Calculated properties

We ran hybrid DFT (HSE06) on V_C near the interface of 4H-SiC with SiO2 on both polar c-plane faces (1.3 Å into the 4H-SiC from interface 1, the Si face, (0001), of 4H-SiC against SiO2, at a site bonded to 4 Si) (remark: one site in one model; includes a wider rearrangement of the stack; this method missed its lab check) and found that its thermodynamic charge-state transition energy (0/-2) measured from the valence band top of 4H-SiC is 2.80 eV, its EC − E(0/-2) for 4H-SiC is 0.34 eV, its trap energy ET − EV for the 0/-2 transition, with respect to the a-SiO2 valence band is 4.96 eV and its CTL (0/-2) depth below the a-SiO2 CBM is 2.51 eV.